compound & symmetry & case & theory & remark & result & experiment \\
\hline
La6FeCoC8 & P-1 & - & PET-OMat-S (machine-learned potential) & - & V/N 17.2 Å^3/atom & - \\
Cd4SnSTe2Se2 & C2/m & - & N12 & - & density of states within about 0.2 eV of the Fermi energy 0.141 states/eV per atom & - \\
Ti$_{4}$CoRh & P4/mmm, tetragonal & - & DFT (PBEsol) & - & K$_{0}$ 170 GPa & - \\
MgCdHg$_{2}$Se$_{4}$ & P4mm, tetragonal & - & PET-MAD-S 1.6 (machine-learned potential) & - & formation energy -0.57 eV atom⁻¹ & - \\
Nb$_{2}$TaMo$_{6}$ & C2/m, monoclinic & -4.5% uniaxial strain along [100], other dimensions held & AM05 & - & density of states within about 0.2 eV of the Fermi energy 0.502 states/eV per atom & - \\
orthorhombic tridymite (silicon dioxide) & C222$_{1}$, orthorhombic & - & AM05 & - & calculated bandgap energy 5.81 eV & SiO2 (quartz, P3121): band gap 9.0 eV (approximate) \\
manganese disilicide & Fm$\bar{3}$m, cubic & - & SCAN & - & density of states within about 0.2 eV of the Fermi energy 0.433 states/eV per atom; Fermi-surface average of v$_{F}$ 6.299 10⁵ m/s; spin polarization around the Fermi energy -24.55 %; largest atomic spin magnetic moment 2.052 μB & - \\
Sc$_{4}$SbTeSeS & P2/m, monoclinic & - & hybrid DFT (HSE06) & - & density of states within about 0.2 eV of the Fermi energy 0.378 states/eV per atom & - \\
C10H6B2F4N4 & C2/m & at 4 GPa & r²SCAN+D3(BJ) & without LO-TO splitting & highest-frequency Γ mode without LO–TO splitting 3513 cm-1 & - \\
YCu$_{3}$P$_{2}$ & P$\bar{3}$m1, trigonal & - & hybrid DFT (HSE06) & - & calculated bandgap energy 0.00 eV & - \\
Hf$_{2}$TiCrN$_{4}$ & Cmmm, orthorhombic & - & PBEsol+DMFT & - & largest long-lived d-shell local moment in the paramagnetic state 2.421 μB; instantaneous d-shell moment (maximum over sites) 2.736 μB & - \\
BaSrHg2Sb2 & P-3m1 & at 4 GPa & SOGGA & - & V/N 27.3 Å^3/atom & - \\
Co$_{5}$Pd$_{2}$ & C2/m, monoclinic & - & PET-OMat-S (machine-learned potential) & - & formation energy 0.06 eV atom⁻¹ & - \\
TaWFe$_{4}$ & P$\bar{3}$m1, trigonal & - & GAM & doubtful: it includes the strain energy of another functional's geometry & formation energy 0.05 eV atom⁻¹ & - \\
AuPd$_{4}$In & Cmmm, orthorhombic & - & r²SCAN+rVV10 & - & formation energy -0.34 eV atom⁻¹ & - \\
UHg$_{2}$ & P6/mmm, hexagonal & - & hybrid DFT (HSE06) & - & net spin moment 1.11 μB/atom & - \\